Computed values

crystal, symmetry, functional, result
ZnRhTi, P-3m1, DFT-r2SCAN, K0 172 GPa
inverse spinel Al2NiO4, Imma, r2SCAN+U+rVV10, magnetic moment 0.00 μB/atom